DFT (PBE) gives AsAl2BN4 [Pm] (-0.75% biaxial strain in the (001) plane) a direction-averaged hole mass m_h (harmonic mean) of 1.305 m₀, a total energy per atom referenced to zero strain of 1.587 meV/atom and a mean in-plane stress σ_∥ (positive = tensile) of -3.354 GPa. DFT (LDA) gives monoclinic ordered Sc0.75In0.25N [C2/m, monoclinic] (biaxially strained by -3% in the (001) plane) a direction-averaged hole mass m_h (harmonic mean) of 0.599 m₀. r2SCAN+rVV10 gives tetragonal ordered Mg0.5Cd0.5PbO2 [I4mm, tetragonal] a direction-averaged hole mass m_h (harmonic mean) of 1.103 m₀. DFT (PBE) predicts that tetragonal ordered Sc0.25Ga0.5Al0.25N [P-42m, tetragonal] has a direction-averaged hole mass m_h (harmonic mean) of 1.633 m₀. DFT (PBEsol) gives orthorhombic ordered CsTlBr1.5Cl1.5 [Fmm2, orthorhombic] (-0.8% [010] uniaxial strain) (remark: doubtful: the gap is so narrow that the bands may be inverted) a direction-averaged hole mass m_h (harmonic mean) of 0.464 m₀. DFT (PBEsol) gives cubic PbZrO3 [Pm-3m] (remark: doubtful) a direction-averaged hole mass m_h (harmonic mean) of 1.545 m₀. DFT (PBE) predicts that tetragonal MnNaAs [P4/nmm, tetragonal] (biaxially strained by -2.4% in the (110) plane) (remark: doubtful: the gap is so narrow that the bands may be inverted) has a direction-averaged hole mass m_h (harmonic mean) of 0.399 m₀. DFT (r2SCAN) gives rhombohedral ordered In0.2Ga0.2Al0.6N [R3m, rhombohedral] ((0001) plane strained biaxially by +2%, remaining dimensions unchanged) a direction-averaged hole mass m_h (harmonic mean) of 0.703 m₀. DFT (r2SCAN) predicts that monoclinic ordered Ge0.5Si2.5N4 [Pm, monoclinic] (biaxially strained by -1% in the (010) plane) has a direction-averaged hole mass m_h (harmonic mean) of 1.033 m₀, a total energy per atom referenced to zero strain of 4.021 meV/atom and a mean in-plane stress σ_∥ (positive = tensile) of -5.744 GPa. mBJ gives HgZnSe2 [P3m1] a direction-averaged hole mass m_h (harmonic mean) of 0.321 m₀. DFT (PBEsol) gives Sc2YAlO6 [Cm] (remark: doubtful) a direction-averaged hole mass m_h (harmonic mean) of 1.196 m₀. DFT (r2SCAN) predicts that hexagonal ZnK6Se4 [P6_3mc, hexagonal] has a direction-averaged hole mass m_h (harmonic mean) of 1.171 m₀.